Crystal, Space group, expt., Method, Remark, Formation energy from the elements [eV/atom]
Sn3Ge3Se3TeS2, Amm2, -, PBE, doubtful: it includes the strain energy of another functional's geometry, -0.28
ordered Mg0.5Cd0.5In2O4, F-43m, -, PBE, -, -1.66
HfTaC2, P4/mmm, -, PBEsol, -, -0.87
ordered NaTa0.5Nb0.5O3, P4/m, -, PBE, doubtful: it includes the strain energy of another functional's geometry, -2.56
YSc4N5, I4/m, -, PBE, -, -1.84
AuCuSn2, P-3m1, -, PBE, -, -0.03
ordered LiSbSe0.5S1.5, P1, -, PBEsol, -, -0.70
Li6VBr7Cl, I4mm, -, PET-OMat-S (machine-learned potential), -, -1.56
Y2Re4SiGeC2, Amm2, -, r²SCAN+rVV10, doubtful: it includes the strain energy of another functional's geometry, -0.46
AgTcO4, I41/a, -, SevenNet-l3i5 (machine-learned potential), -, -1.07
L10 NiPt, P4/mmm, "Pt0.5Ni0.5 (alloy, Fm-3m): formation enthalpy -9.264 kJ/mol (298 K, solid solution, from solid Pt and Ni)", PET-OMat-S (machine-learned potential), -, -0.10
Cs3Rb3Cl3I2Br, Cmm2, -, r2SCAN, doubtful: it includes the strain energy of another functional's geometry, -2.06
MoSeTe, R3m, -, LDA, -, -0.42
NbMoSe4, Cm, -, rev-vdW-DF2, -, -0.77
PtNiGeSi, Pmc21, -, LDA, -, -0.48
pyrite-type TiO2, Pa-3, TiO2 (phase not stated): formation enthalpy -944.7 kJ/mol (298 K), LDA, doubtful: it includes the strain energy of another functional's geometry, -3.17
Hf2TaGe4Si2, C222, -, PET-OMat-S (machine-learned potential), -, -0.38
SnBiSbTe4, R3m, -, r²SCAN+rVV10, doubtful: it includes the strain energy of another functional's geometry, -0.22
FePtNi2, Imma, -, BLYP, doubtful: it includes the strain energy of another functional's geometry, -0.08
Cd2MgSe3, I-4m2, -, r2SCAN, doubtful: it includes the strain energy of another functional's geometry, -0.99
Si8GeC7, Pm, -, PBEsol, doubtful: it includes the strain energy of another functional's geometry, 0.43
GeSi2N4, P21/m, -, LAK, doubtful: it includes the strain energy of another functional's geometry, -0.89
ordered Ge0.5Si4.5C, P3m1, -, PET-OMAD-S (machine-learned potential), -, 0.31
L10 TiGa, P4/mmm, -, PBE, doubtful: it includes the strain energy of another functional's geometry, -0.45